[HSE06 hybrid DFT] diamond cubic Si, Ge-C pair (Ge_Si–C_i), charge -1, spin 1/2, about Cs symmetry, nucleus: Si with 4 Si at 2.32 to 2.36 Å, 3.69 Å from the atom with the most spin, mean of 2 alike: net spin on the atom (in its Voronoi cell) = 0.027 electrons, net s spin on the atom (in its PAW sphere) = 0.003 electrons, net p spin on the atom (in its PAW sphere) = 0.006 electrons, net d spin on the atom (in its PAW sphere) = 0.001 electrons
[r2SCAN on HSE06 geometries] quartz (SiO2) (P3221), C-O pair (C_Si–O_i), charge -1, spin 1/2, about C1 symmetry, nucleus: Si with 4 O at 1.58 to 1.63 Å, 3.59 Å from the atom with the most spin (remark: this charge is never the stable one): net spin on the atom (in its Voronoi cell) = 0.001 electrons
[HSE06 hybrid DFT] 4H-SiC, vacancy-H pair (Vac_Si–H_i), 4H polytype, charge 0, spin 3/2, on the hexagonal site of Si, about C3v symmetry, nucleus: Si with 4 C at 1.85 to 1.89 Å, 1.85 Å from the atom with the most spin, mean of 3 alike (remark: a state with opposed spins is lower; not HSE06's ground state): net spin on the atom (in its Voronoi cell) = 0.009 electrons, net s spin on the atom (in its PAW sphere) = -0.004 electrons, net p spin on the atom (in its PAW sphere) = -0.008 electrons, net d spin on the atom (in its PAW sphere) = 0.011 electrons
[HSE06 hybrid DFT] β-Si3N4 (P63/m), C-vacancy pair (CSi–VN), charge 0, spin 1/2, on the N site with 3 Si at a mean 1.73 Å, about Cs symmetry, nucleus: Si with 3 N at 1.76 to 1.79 Å, 3.34 Å from the atom with the most spin: net spin on the atom (in its Voronoi cell) = 0.013 electrons, net s spin on the atom (in its PAW sphere) = 0.002 electrons, net p spin on the atom (in its PAW sphere) = 0.003 electrons, net d spin on the atom (in its PAW sphere) = 0.001 electrons
[PBEsol on HSE06 geometries] m-HfO2, Al-N pair (AlHf–NO), charge +1, spin 1/2, on the O site with 3 Hf at a mean 2.08 Å, about C1 symmetry, nucleus: Hf with 6 O at 2.06 to 2.24 Å and 1 N at 2.14 Å, 2.14 Å from the atom with the most spin (remark: this charge is never the stable one): net spin on the atom (in its Voronoi cell) = -0.005 electrons